Calculated properties

Ti3S5Se (space group Cm, no. 8) was studied in PBEsol+DMFT, where its largest persistent d-electron local moment in the paramagnet equals 0.000 μB, its max. d-shell μ_inst equals 1.456 μB and its m*/m_band equals 1.021.
Within PBEsol+DMFT, Co4AgNb (space group F-43m, no. 216) is found to have a largest persistent d-electron local moment in the paramagnet of 0.438 μB, a max. d-shell μ_inst of 1.758 μB and a m*/m_band of 1.745.